First-principles data

When potassium diffusing by the vacancy mechanism in Ni2Al3 (No. 164) (substitutional on the Al site, paired with V_Al) is calculated with RPBE on r²SCAN geometries (remark: the same calculation in r2SCAN missed its lab check; an upper bound), the Q at fixed vacancy concentration is -0.11 eV.

When Cr migration by the vacancy mechanism in Ru2Al3 (I4/mmm) (on Al's site, paired with a vacancy of Al) is calculated with PBEsol on r²SCAN geometries (remark: the same calculation in r2SCAN missed its lab check; an upper bound), the Q at fixed vacancy concentration is 0.60 eV.

We ran optB86b-vdW on r²SCAN geometries on Ta migration by the vacancy mechanism in RhSi (Pnma) (on Rh's site, paired with a vacancy of Rh, axes b < a < c) (remark: the same calculation in r2SCAN missed its lab check; may not be converged with the cell's size; an upper bound) and found that its Q at fixed vacancy concentration is 2.44 eV.

We ran r²SCAN on lithium diffusing by the vacancy mechanism in molybdenum monocarbide (No. 187) (substitutional on the Mo site, paired with V_Mo) (remark: this method missed its lab check) and found that its Q at fixed vacancy concentration is 1.93 eV.

We ran optB86b-vdW on r²SCAN geometries on bismuth diffusing by the vacancy mechanism in nickel monoaluminide (No. 221) (substitutional on the Al site, paired with V_Al) (remark: the same calculation in r2SCAN missed its lab check; an upper bound) and found that its Q at fixed vacancy concentration is 1.34 eV.